First-principles data

Within hybrid DFT (HSE06), HfPtPdCu in I-4m2 (+2.4% biaxial strain in the (001) plane, other dimensions held) (remark: without LO-TO splitting) is found to have a highest zone-center phonon of 160 cm⁻¹.

Within rev-vdW-DF2, Sr2AgAuCu2Si4 in C222 is found to have a density of states within about 0.2 eV of the Fermi level of 0.311 states/eV per atom.

CdCN2 in R-3m (+1% biaxial strain in the (0001) plane) was studied in hybrid DFT (HSE06), where its calculated band gap equals 3.6 eV.

Within MACE-MPA-0 (machine-learned potential), NaBO2 in Cc is found to have a shear modulus (Hill average) of 20.32 GPa, a Young's modulus (Hill average) of 52.88 GPa, a Poisson's ratio (Hill average) of 0.301, a longitudinal speed of sound in a polycrystal of 5.901 km/s, a transverse speed of sound in a polycrystal of 3.149 km/s and an elastic Debye temperature of 441.7 K.

Within DFT (LDA), Ca2MgO3 in Immm (at 3 GPa) is found to have a volume of 12 Å³ per atom.

Within DFT (PBEsol), HfTa3C4 in Pm-3m (remark: without LO-TO splitting) is found to have a highest zone-center phonon of 665 cm⁻¹.

Within hybrid DFT (HSE06), K3ZnF6 in P-1 (+3% biaxial strain in the (001) plane) is found to have an energy relative to the unstrained cell of 1.625 meV/atom and a mean in-plane stress, positive in tension of 0.365 GPa.

Rb2H4SeSI2 in Pmm2 was studied in DFT (r2SCAN), where its mean electronic relative permittivity equals 2.580 and its long-wavelength refractive index (mean over directions) equals 1.606.